* corundum-type Ti2O3 [R-3c]: rVV10 electronic density of states near the Fermi level (within about 0.4 eV) 0.608 states/eV per atom
* PbSe [P6_3/mmc]: PBEsol elastic stiffness c44 40.06 GPa, Poisson's ratio (Voigt–Reuss–Hill average) 0.303, polycrystalline longitudinal sound velocity 3.178 km/s, aggregate shear-wave velocity VS 1.691 km/s, ΘD (elastic) 183.5 K [lab value: PbSe (Fm-3m): Poisson's ratio 0.28, transverse speed of sound 1750 m/s (300 K, ultrasonic pulse-echo), Debye temperature 156 K (0 K); PbSe (NaCl type, Fm-3m): longitudinal speed of sound 3220 m/s]
* delafossite PdCoO2, Ti on the Co site (TiCo), 1 of 7 replaced: PBEsol substitution energy -4.48 eV
* B2CS (110) [I-42d], t_film = 8.8 Å: MVS EA 4.08 eV
* Mg3HgZn2Te6 [P3m1], Tl on the Hg site (TlHg), 1 of 4 replaced: PBEsol substitution energy 0.66 eV
* Sc4As3Te [Cmmm], P on the Te site (PTe), 1 of 4 replaced: r2SCAN substitution energy -0.69 eV
* Zr2Ti2BiSb (100) [I4mm], t_film = 4.0 Å: r2SCAN specific surface energy 1.57 J/m2
* FeCo3Ge (001) [Cmcm], t_film = 7.9 Å: r2SCAN specific surface energy 2.01 J/m2
* Sc3AlN4 [Pmmn], (001) surface, 12.3 Å film: HSE06 average nearest-neighbour interatomic distance 2.095 Å, film thickness measured between the outermost atomic centers 10.63 Å, shortest interatomic contact 1.963 Å
* MgCo4Sn6 (001) [I-42m], t_film = 14.0 Å: LDA electronic density of states near the Fermi level (within about 0.2 eV) 0.579 states/eV per atom
* InAl3PAs3 [P3m1], neutral missing As atom (VAs) (site 2 of 3), supercell size: 32 atoms: r2SCAN (remark: doubtful: the moment doesn't fit the electron count, so bands are partly filled on this k-mesh) net spin magnetic moment per cell 0.779 Bohr magnetons, maximum spin magnetic moment on a single atom 0.083 Bohr magnetons
* SiSb4Te7 [P-3m1], P on the Te site (PTe) (site 4 of 4), 1 of 28 replaced: r2SCAN+rVV10 computed largest energy gap near the Fermi level 0.278 eV, computed occupied-unoccupied gap 0.000 eV
* Y2VO5 [C2/c], Sb on the vanadium site (Sb_V), 1 of 4 replaced: HSE06 substitution energy 4.87 eV
* Ca2Ir3O8 [R-3m], neutral interstitial Ca (Ca_i), pure-element reservoirs, 26-atom supercell: r2SCAN energy of formation -3.00 eV
* Al10As8BiP [P-4]: PBEsol computed bandgap energy 1.04 eV
* AgTl2CrCl6 [C2/m]: PBEsol heat of formation -0.96 eV per atom
* Fe3PtPd2 [Pmmm], (110) surface, 8.7 Å film: PBEsol magnetic moment per atom 1.67 Bohr magnetons per atom
* Ti2Pd2InGa [P-6m2], neutral missing Ga atom (VGa), pure-element reservoirs, 36-atom supercell: HSE06 (remark: doubtful: it includes the strain energy of another functional's geometry) energy of formation 1.60 eV
* TaMo6 [R-3], Zr on the Ta site (ZrTa), 1 of 5 replaced: HISS electronic density of states near the Fermi level (within about 0.4 eV) 0.381 states/eV per atom
* Li6NCl3 [P-3m1], (11-20) surface, 7.2 Å film: HSE12 computed direct band gap 2.940 eV
* Ba2Ag2S2Se [C2/m]: PBEsol aggregate shear-wave velocity VS 1.897 km/s, ΘD (elastic) 209.8 K
* TiWCN [P3]: PBEsol electronic density of states near the Fermi level (within about 0.4 eV) 0.345 states/eV per atom
* Au7Ag2 (0001) [P-31m], t_film = 14.2 Å: HSE06 computed bandgap energy 0.00 eV
* Zr5Ge3N [P6_3/mcm]: HSE06 electronic density of states near the Fermi level (within about 0.4 eV) 0.346 states/eV per atom